Simulation summary

surface reaction Al(CH3)3(ads) → Al(CH3)2(ads) + CH3(ads) on Mo(321) at an initial CH3 coverage of 7.2 nm⁻², 1.11 nm² surface supercell / rev-vdW-DF2 (remark: this method missed its lab check on clean surfaces' barriers; it may split as it lands; the saddle has no imaginary mode on a rigid slab; the layer rearranges into a higher form than its reference, and a lower one may exist; the search may have missed a lower arrangement of the layer) / activation barrier relative to the adsorbed reactant: 0.79 eV
Ga-Zn-O in the amorphous phase (Ga:Zn at. ratio 2:1), O atom (bonded to 3 Ga; 2.70 Å from the defect) at an O vacancy with one H 2.6 Å away (charge -1; as H on metal; the missing O was bonded to 3 Ga; the metals nearest to the vacant site are Ga at 1.4 Å, Ga at 1.6 Å, Ga at 2.2 Å, Ga at 3.4 Å and Zn at 3.4 Å) / HSE06 on r2SCAN geometries (remark: such values missed their lab check; a learned potential made the glass; metals trap two of the electrons) / ¹⁷O C_Q: 5.14 MHz
wurtzite GaN with 4.17% Fe on the cation sublattice, zero stress, single Ga46Fe2N48 SQS, homogeneous polarization switching via the nonpolar h-BN-like phase / HSE06 on r2SCAN+rVV10 geometries (remark: not checked against measurements) / activation barrier for ferroelectric switching: 472.0 meV per formula unit
Al(CH3)2Cl* + Ti(CH3)Cl3* -> Al(CH3)2Cl2* + Ti(CH3)Cl2* on Al-terminated Al3Ti (110) / optB88-vdW//rev-vdW-DF2 (remark: the same calculation in rev-vdW-DF2 missed its lab check; an adsorbate has partly split; further bonds break past the saddle) / activation energy Ea (reference: reactants adsorbed separately): 0.70 eV
O interstitial near the amorphous HfO2/amorphous In3GaZn2O8 interface, d = 4.3 Å from interface 2 (a-In3GaZn2O8 side), In_1O_2 neighbour shell at q = +2, In_3Zn_1 at q = -2 / hybrid DFT (HSE06) (remark: one site in one model) / spin-only total magnetic moment of the supercell, charge state -1: 1 Bohr magnetons / minimum bond length at the O atom (O–In bond), charge state -1: 2.087 Å / IAO charge of the O atom, charge state -1: -0.88 e / maximum on-site spin moment from Hirshfeld partitioning, on O, charge state -1: 0.70 Bohr magnetons
α-quartz SiO2(0001), bare and siloxane-reconstructed, band of the rock of CH3 bonded to N (mixed with the antisymmetric N-C stretch of CH3 bonded to N; the 4th highest in wavenumber of 4 such; one mode per cell) at the reacting site after the step SiMe3(NMe2) → SiMe3* + NMe2*, 1.4 nm² supercell / r2SCAN+rVV10 (remark: such values missed their lab check in r2SCAN+rVV10; the product may have lower forms) / harmonic vibrational wavenumber ν̃: 1081 cm^-1 / harmonic wavenumber with deuterium substituted for hydrogen: 838 cm^-1
reaction Pt(CH3)3Cp(g) → Pt(s) + 4 C2H2(g) + 3 H2(g) / ωB97M(2) with measured sublimation enthalpies (remark: the same calculation in ωB97M-V missed its lab check) / 298 K reaction enthalpy: 7.57 eV
boundary diffusion of S along the Σ5 (001) TGB in face-centered cubic Ir / DFT-PBEsol (remark: the same calculation in r2SCAN missed its lab check) / Em of the substitutional S–Ir vacancy pair along [310]: 1.79 eV / Em of the substitutional S–Ir vacancy pair along [-130]: 1.78 eV / migration activation energy Em of interstitial(cy) S parallel to [310]: 1.76 eV
hexagonal lanthanum oxide (P-3m1), yttrium replacing lanthanum, charge -1, spin 1/2, about Cs symmetry, nucleus: La with 7 O at 2.35 to 2.83 Å, 3.83 Å from the atom with the most spin, mean of 2 alike / r2SCAN on HSE06 geometries (remark: hardly checked against measurements for such a metal; the defect's images may have set the spin's place; the orbital term is left out, and may be large; the isotropic part lacks core polarization) / isotropic hyperfine constant a_iso of ¹³⁹La: -6.32 MHz / anisotropic HF constant b of ¹³⁹La (defined by A∥ = a + 2b): 3.74 MHz
amorphous InGaZnO4 generated with a cooling rate of 3 K/ps, O atom (bonded to 1 In and 3 Zn; 3.73 Å from the defect) at interstitial H (charge +1; as a hydroxyl; nearest metals Ga at 2.2 Å, Zn at 2.4 Å, Zn at 2.4 Å, Zn at 2.5 Å and In at 2.7 Å) / DFT (r2SCAN) (remark: not checked against measurements; a learned potential made the glass; without the cell's charged background, about 0.2 eV higher per unit of positive charge; with the core hole its sign may differ) / initial-state O 1s core-level shift (CLS) from the mean O binding energy in the defect-free film: 0.11 eV / initial-state oxygen 1s core-electron binding energy minus that of the same atom without the defect: 0.45 eV
bilayer of GaSe-type GaInS2 (S-Ga-In-S from the bottom) on GaSe-type GaInS2 (S-In-Ga-S from the bottom) in AbbA CbbC stacking, bottom-up stacking notation, uppercase anions / optB86b-vdW (remark: not checked against measurements) / calculated E_gap: 1.5 eV
clean W(110) surface, band of the symmetric W-N stretch of N bonded to two C and two W (mixed with the motion of the slab's own bonds; one mode per cell) at the reacting site after the step SiMe3(NMe2) → SiMe3* + NMe2*, 1.1 nm² supercell / DFT-PBEsol (remark: the product may have lower forms) / average interatomic distance in the bonds that stretch: 2.199 Å
(10-10) facet of LaCl3, reaction La(OiPr)2* + Cl* + iPrOH(g) → La(OiPr)3* + HCl(g) at a top La atom (originally bonded to 8 Cl), surface unit cell of 1.96 nm² / ωB97M-V//r2SCAN+rVV10 (remark: not checked against measurements) / reaction energy of the ligand's uptake: 0.64 eV
V_In near the Al2O3/In-terminated InP(001) interface, 1.2 Å into the InP from interface 1, the upper cation-terminated (001) face of InP against Al2O3, site bonded to 2 O + 2 P / hybrid DFT (HSE06) (remark: one site in one model; one charge is only metastable; this method missed its lab check; includes rebonding) / Franck–Condon (vertical) charge transition level, -2 → -1, above the InP valence band edge: 0.41 eV / reorganization energy in the final charge state, q = -2 → -1: 1.32 eV / mass-weighted distortion ΔQ (-1/-2): 21.4 amu^½ Å
bare RuAl(110) surface, ordered monolayer of the thiol C2H6S (R-SH → RS* + ½ H2, R = ethyl), Γ = 3.99 molecules nm⁻², 1/cell / rev-vdW-DF2 (remark: not checked against measurements; r2SCAN+rVV10's magnetism here may be an artefact) / SAM formation energy per molecule vs the unfunctionalized surface and gas-phase precursor (negative if exothermic): -2.26 eV / area-normalized reaction energy with respect to the uncoated substrate and the vapor (negative values favorable): -9.0 eV/nm² / Φ_bare: 4.95 eV
Ge4SeS3 (P-1), Pd on Ge's site, an ordered alloy, on the 2i site with 2 S + 1 Se neighbours at a mean 2.48 Å / DD-RSH-CAM / zero-phonon line (ZPL) for hole capture at q = -2: 1.00 eV / reorganisation energy λ for hole capture by a centre of charge -2: 0.54 eV / ⟨ħω⟩ (h⁺ capture, initial q = -2): 18 meV / lower bound on the Huang–Rhys factor S for hole capture in charge state -2: 30.6 / ΔEb (classical, nonradiative hole capture, q = -2): 0.10 eV / luminescence band maximum for radiative capture of a hole by the defect with charge -2: 0.47 eV
three-step thermal ALD of Ru on Ru(10-15) using (ethylbenzene)(1,3-cyclohexadiene)Ru, then O2, then H2, doses: 10 Pa for 2 s then 100 Pa for 10 s then 100 Pa for 10 s, with 5 s purges, PhEt: ethylbenzene, chd: 1,3-cyclohexadiene / a mean-field microkinetic model on rev-vdW-DF2 (worse than guessing on published processes) (remark: this model missed its lab check; every site acts as a step edge in the model; the precursor already loosens a ligand as it lands; the model has no sink for the precursor's carbon, so any that stays limits growth; no growth of Ru; that may be false, as this functional puts deposition too far uphill; not yet steady) / net Ru GPC at 100 °C: 0.051 atoms/nm²
W-on-Hf substitution near the interface between an amorphous HfO2 overlayer and a WSe2 monolayer, distance to interface 1 = 1.8 Å, in a-HfO2, O coordination number 5 / HSE06+D3(BJ) (remark: one site in one model) / spin-only total magnetic moment of the supercell, charge state -1: 1 Bohr magnetons / minimum bond length at the W atom (W–O bond), charge state -1: 1.808 Å / IAO charge of the W atom, charge state -1: 1.24 e / maximum on-site spin moment from Hirshfeld partitioning, on W, charge state -1: 0.77 Bohr magnetons
amorphous multicomponent oxide with In, Ga and Zn cations in a mole ratio of 2:1:1, nearest metal to an H on metal at an O vacancy holding one H (charge -1; with two electrons trapped on metals) / HSE06 ΔSCF on r2SCAN geometries (remark: not checked against measurements; a learned potential made the glass; most sites may ionize in a larger cell; some sites aren't minima in HSE06; some sites include a lasting rearrangement of the glass; most sites are probably less stable than at charge +1) / 1-standard-deviation spread of the Ga 2p XPS chemical shift over the 10 sites at which that atom is gallium: 0.37 eV
aqueous cleavage of the Si-Si bond of Si(OSiH3)2(SiH3)-SiH3 (a cluster model of silicon under its native oxide) by F⁻, 3 extra explicit H2O, [etchant] = 1 M, associative pathway / r2SCAN-D4/SMD//B3LYP-D4 (remark: this method missed its lab check) / ΔG‡ for Si-O bond formation via TS3 measured from the separated reactants at 25 °C: 57.8 kJ mol⁻¹ / Gibbs free energy of intermediate 3 (bond cleaved, new group on the central atom) relative to the separated reactants at 25 °C: 51.0 kJ mol⁻¹
Ru2Al3 (I4/mmm), dissolved Ga, rich limits set by the pure elements or spontaneous vacancies, ignoring other compounds / RPBE on r2SCAN geometries (remark: the same calculation in r2SCAN missed its lab check; this route is in doubt) / equilibrium Ea for Ru-vacancy-assisted diffusion from the ground-state site, Ru-rich: 7.27 eV / Ru-rich equilibrium activation enthalpy of diffusion via V_Al, with its most stable site as the zero of energy: 2.53 eV / Al-rich equilibrium activation enthalpy of diffusion via V_Ru, with its most stable site as the zero of energy: 3.32 eV / equilibrium Ea for Al-vacancy-assisted diffusion from the ground-state site, Al-rich: 4.18 eV
Ru-site Ge in amorphous Ru50Zr50, averaged over sites / DFT (r2SCAN) (remark: not checked against measurements; a learned potential made the glass; sites were chosen for an easy hop of the host's atom) / binding energy to a neighboring Ru vacancy (positive = attractive): 0.09 eV / barrier to jump into a neighbouring Ru vacancy: 1.22 eV
the aqueous cleavage of the Si-H bond of SiH2(SiH3)-H (a cluster model of silicon) by acid hydrolysis with H3O⁺, 3 further explicit waters, etchant at 1 mol/L, direct path with no adduct / DLPNO-CCSD(T)/CBS//B3LYP-D4 plus ωB97M-V/SMD solvation (remark: this method missed its lab check; probably too high, as the hydronium must stay beside the bond) / Gibbs free energy barrier at 25 °C (largest rise from the reactants or any preceding minimum): 142.7 kJ mol⁻¹ / per-bond log10 TST rate (rate in s⁻¹) for 1 M etchant at T = 25 °C: -12.2
reaction CH* → C* + H* on Co/Si-terminated CoSi(100) precovered with 15.4 Si per nm², 1.17 nm² surface supercell / rev-vdW-DF2 (remark: this method missed its lab check on clean surfaces' barriers) / activation barrier relative to the adsorbed reactant: 2.10 eV / difference in gas-referenced transition-state energy between the covered and clean surfaces (covered − clean): -0.61 eV